Computed values

TPSS run on NbTaP4 (#8), neutral interstitial N (N_{i}), 36-atom cell, from the pure elements (remark: doubtful: it includes the strain energy of another functional's geometry) finished: ΔEf = 2.54 eV